Within r2SCAN, monoclinic ZnMgSiO4 (space group No. 12) is found to have a shortest O–X distance (X in the first shell) of 1.616 angstrom and a d_max from O to its first coordination shell of 1.659 angstrom.
rhombohedral TaBiBa2O6 (space group No. 148) (+2.4% biaxial strain parallel to (10-10), zero out-of-plane strain) was studied in PBEsol, where its shortest O–X distance (X in the first shell) equals 2.011 angstrom and its d_max from O to its first coordination shell equals 2.017 angstrom.
Ga3AlO6 (space group Cm) was studied in PBE, where its shortest O–X distance (X in the first shell) equals 1.855 angstrom and its d_max from O to its first coordination shell equals 2.098 angstrom.
Within LDA, theta-Al2O3 is found to have a shortest O–X distance (X in the first shell) of 1.754 angstrom and a d_max from O to its first coordination shell of 1.984 angstrom.
tetragonal ReWO6 (space group No. 123) was studied in PBE (remark: doubtful), where its shortest O–X distance (X in the first shell) equals 1.872 angstrom.
Within r2SCAN, monoclinic V3TiO8 (space group No. 10) is found to have a shortest O–X distance (X in the first shell) of 1.882 angstrom and a d_max from O to its first coordination shell of 2.004 angstrom.
Within PBEsol, monoclinic SnSi2O6 (space group No. 5) is found to have a shortest O–X distance (X in the first shell) of 1.624 angstrom and a d_max from O to its first coordination shell of 1.638 angstrom.
monoclinic WTiZnO6 (space group No. 8) was studied in LDA, where its shortest O–X distance (X in the first shell) equals 1.749 angstrom and its d_max from O to its first coordination shell equals 2.147 angstrom.
NiWO4 (space group P2/c) was studied in r2SCAN (remark: not the ground state), where its shortest O–X distance (X in the first shell) equals 1.801 angstrom and its d_max from O to its first coordination shell equals 2.119 angstrom.
monoclinic ZnCdO2 (space group No. 8) was studied in r2SCAN, where its shortest O–X distance (X in the first shell) equals 1.959 angstrom and its d_max from O to its first coordination shell equals 2.241 angstrom.
ice VIII (H2O) (space group No. 141) ((001)-plane biaxial strain: -1%) was studied in PBE+D3(BJ) (remark: doubtful), where its shortest O–X distance (X in the first shell) equals 0.991 angstrom and its d_max from O to its first coordination shell equals 0.991 angstrom.
Within PBE, monoclinic MoLiP2O8 (space group No. 14) is found to have a shortest O–X distance (X in the first shell) of 1.481 angstrom and a d_max from O to its first coordination shell of 1.601 angstrom.
Within LDA, monoclinic Ti2ZrGeO8 (space group No. 8) is found to have a shortest O–X distance (X in the first shell) of 1.837 angstrom and a d_max from O to its first coordination shell of 2.133 angstrom.
Within PBEsol, RbOH (space group P21/m) (remark: doubtful) is found to have a shortest O–X distance (X in the first shell) of 0.976 angstrom and a d_max from O to its first coordination shell of 0.976 angstrom.
monoclinic Re2La3O10 (space group No. 12) was studied in PBE, where its shortest O–X distance (X in the first shell) equals 1.893 angstrom and its d_max from O to its first coordination shell equals 2.060 angstrom.
Within PBEsol, monoclinic ZrAl2BaO6 (space group No. 11) is found to have a shortest O–X distance (X in the first shell) of 1.739 angstrom and a d_max from O to its first coordination shell of 1.866 angstrom.
Within PBEsol, tetragonal ZrHf3O8 (space group No. 111) ((001)-plane biaxial strain: -0.5%) (remark: doubtful) is found to have a shortest O–X distance (X in the first shell) of 2.044 angstrom.
low clinoenstatite MgSiO3 was studied in PBEsol, where its shortest O–X distance (X in the first shell) equals 1.597 angstrom and its d_max from O to its first coordination shell equals 1.690 angstrom.
monoclinic TaLa2SbO8 (space group No. 8) was studied in PBEsol, where its shortest O–X distance (X in the first shell) equals 1.890 angstrom and its d_max from O to its first coordination shell equals 2.093 angstrom.
Within PBEsol, B-phase VO2 is found to have a shortest O–X distance (X in the first shell) of 1.703 angstrom and a d_max from O to its first coordination shell of 2.230 angstrom.
monoclinic ZnI2O6 (space group No. 4) was studied in r2SCAN, where its shortest O–X distance (X in the first shell) equals 1.819 angstrom and its d_max from O to its first coordination shell equals 2.082 angstrom.
monoclinic V2MnCoO7 (space group No. 5) was studied in PBEsol, where its shortest O–X distance (X in the first shell) equals 1.679 angstrom and its d_max from O to its first coordination shell equals 2.241 angstrom.
monoclinic MoWO6 (space group No. 11) was studied in PBEsol, where its shortest O–X distance (X in the first shell) equals 1.718 angstrom and its d_max from O to its first coordination shell equals 1.900 angstrom.
monoclinic MnCrO4 (space group No. 11) was studied in PBEsol, where its shortest O–X distance (X in the first shell) equals 1.870 angstrom and its d_max from O to its first coordination shell equals 1.920 angstrom.